VTe2, isolated sheet, two layers, parallel, Te over Te by DFT-LDA → WF 5.23 eV
MoSTe, isolated sheet, two layers, parallel, Te over Mo by r²SCAN+rVV10 (remark: doubtful) → WF 6.02 eV
SnTe2, isolated sheet, two layers, turned 180°, Te over Te by PBE+D3 → WF 4.82 eV
TaSSe, isolated sheet, two layers, parallel, Se over a hollow by PBE+D3(BJ) (remark: doubtful) → WF 5.71 eV
NbSe2, isolated sheet, two layers, turned 180°, Se over Se by GGA-PBE → WF 5.53 eV
SnSTe, isolated sheet, two layers, parallel, Te over S by optB86b-vdW (remark: doubtful) → WF 5.65 eV
Si, isolated sheet by r²SCAN+rVV10 (remark: doubtful) → WF 4.69 eV
TaS2, isolated sheet, two layers, turned 180°, S over S by PBE+D3(BJ) → WF 5.95 eV
Al2GeI2, isolated sheet, two layers, parallel, I over I by PBE+D3(BJ) → WF 4.49 eV
Cr2Se2Te, isolated sheet by LDA+U (remark: doubtful) → WF 5.81 eV
C, sheet by r²SCAN+rVV10 (remark: doubtful) → WF 4.28 eV
ZrSeTe, isolated sheet, two layers, turned 180°, Se over Zr by GGA-PBEsol (remark: doubtful) → WF 4.98 eV
ScGe2SbS5, isolated sheet, two layers, parallel, S over S by DFT-LDA (remark: doubtful) → WF 6.49 eV
InBiPBr, isolated sheet, two layers, turned 180°, Bi over P by HSE (remark: doubtful: this k-mesh is coarse for a metal) → WF 5.33 eV
TiSe2, isolated sheet, two layers, parallel, Se over Ti by r²SCAN+D3(BJ) (remark: doubtful) → WF 5.44 eV
PtNiSe2, isolated sheet, two layers, turned 180°, Se over Se by rSCAN (remark: doubtful) → WF 5.38 eV
Bi3N4, isolated sheet, two layers, turned 180°, N over N by GGA-PBE → WF 6.35 eV
NbS2, isolated sheet by PBE+D2 → WF 5.29 eV
NbOS, isolated sheet, two layers, turned 180°, O over a hollow by PBE+D3(BJ) (remark: doubtful) → WF 5.99 eV
ScSbSe2Te, sheet, two layers, parallel, Te over Sb by PBE+D3(BJ) (remark: doubtful) → WF 3.86 eV
FeBr2, sheet by rev-vdW-DF2 → WF 5.41 eV
ordered PtSe0.5Te0.5, isolated sheet by PBE+D3(BJ) (remark: doubtful) → WF 4.54 eV
NbSSe, isolated sheet, two layers, parallel, Se over Nb by rSCAN (remark: doubtful) → WF 6.06 eV
VS2, isolated sheet by PBE+D3(BJ) → WF 5.89 eV
GeSb2Se4, sheet, two layers, parallel, Se over Se by DFT-LDA (remark: doubtful) → WF 4.82 eV
NbNI, isolated sheet, two layers, turned 180°, I over I by rev-vdW-DF2 → WF 3.79 eV
FeI2, isolated sheet by r²SCAN → WF 4.99 eV
NbNBr, sheet by MS2 (remark: doubtful) → WF 4.74 eV
Cr2S2Se, isolated sheet, two layers, parallel, S over Cr by DFT-LDA → WF 5.23 eV
Pt3Se4Te2, isolated sheet, two layers, parallel, Se over Se by DFT-LDA (remark: doubtful) → WF 5.52 eV
TiTe2, isolated sheet, two layers, parallel, Te over Te by DFT-LDA → WF 5.06 eV
CoO2, isolated sheet by r²SCAN+D3(BJ) → WF 8.09 eV